Calculated properties

Task: estimate the r2SCAN on r2SCAN+rVV10 geometries result for a surface Zn atom (bonded to 3 O, and to F of the adsorbate; 0.1 Å above the adsorbate-free surface's top heavy atom; one of 2 alike) beside the adsorbed product of the step WF6 → WF5* + F* on clean wurtzite ZnO(10-10) (coverage 0.75 per nm²) (remark: the product may have lower forms).
Answer: ground-state QTAIM charge of Zn 1.34 e, q_Bader(Zn) with the core hole (hole charge included) 1.92 e and spread of the Zn 2p3/2 initial-state shifts across like atoms (highest minus lowest) 0.22 eV